## orthorhombic hafnium oxide HfO2 in Pca21, Ti_Hf-O_i pair, charge -1, spin 1/2, about C1 symmetry, nucleus: Hf with 8 O at 2.05 to 2.39 Å, 4.37 Å from the atom with the most spin
r²SCAN on HSE06 geometries results
remark: this charge is never the stable one; the electron may be partly the host's own
∫(ρ↑ − ρ↓) dV over the atom's Voronoi cell: 0.012 electrons